DFT results

PBEsol+DMFT gives TaCoSi (space group Pnma) a largest lasting moment of a d shell in the paramagnet of 0.088 μB, a largest instantaneous moment of a d shell of 1.381 μB and a mass enhancement of the quasiparticles of 1.213.
LDA gives VPt2S2Se4 (space group P-3m1) (spins alternating (10-10) planes) (remark: doubtful: it includes the strain energy of another functional's geometry) an energy relative to the ferromagnetic start of 86.90 meV per V atom.
MACE-MPA-0 (machine-learned potential) predicts that MnCo3 (space group R-3m) has a volume of 11.2 Å³/atom.
r2SCAN gives Ni5Al6 (space group Immm) ((001) biaxial strain, ε = +1%) a volume of 12.7 Å³/atom.
PBEsol predicts that Sr2ReCdO6 (space group Fm-3m) (remark: without LO-TO splitting) has a highest zone-center phonon frequency of 852 cm-1.
PBEsol predicts that GaAl4BP6 (space group P3m1) has a bulk modulus of 92 GPa.
r2SCAN gives Sc2TaCo (space group Imm2) ((010) biaxial strain, ε = +2%) a longest distance from Co to its first shell of neighbours of 2.867 Å and a strain normal to the (010) plane of -0.969 %.
TPSS gives Ta4Nb3 (space group P6/mmm) (remark: doubtful: it includes the strain energy of another functional's geometry) a formation energy of 0.18 eV/atom.
r2SCAN+rVV10 predicts that Ga4N2PSb (space group Cm) has a lattice constant a of 11.91 Å, a lattice constant b of 3.608 Å, a lattice constant c of 6.514 Å, a density of 5.523 g/cm³, a mean distance to the nearest neighbour of 2.019 Å and a β of the conventional cell of 99.12 °.
HSE06 predicts that Sn2GeSeTe2 (space group P3m1) ((0001) biaxial strain, ε = -3%) has a volume of 28.6 Å³/atom.
TM gives FePdMn2N (space group P4/mmm) a calculated band gap of 0.00 eV.
r2SCAN predicts that Ti4MgSiC2 (space group P-6m2) has a bulk modulus of 128 GPa.
r2SCAN gives La2CoIn8 (space group P4/mmm) a density of states within about 0.4 eV of the Fermi level of 0.447 states/eV per atom, a shear modulus (Hill average) of 36.13 GPa, a Young's modulus (Hill average) of 91.01 GPa, an elastic constant C11 of 113.2 GPa, an elastic constant C12 of 38.19 GPa and an elastic constant C13 of 38.26 GPa.
PBEsol gives ScHfFeGe2 (space group C2/m) a volume of 16.2 Å³/atom.
PBEsol gives guanajuatite (bismuth(III) selenide) ([010] axis strained by +1.5%, remaining dimensions unchanged) a mean electron effective mass of 0.19 m_e. Experimentally, unstrained Bi2Se3 (R-3m) has an electron mass of 0.155 m_e.
r2SCAN predicts that MgBeZn2Se4 (space group I-42m) has a calculated band gap of 2.70 eV.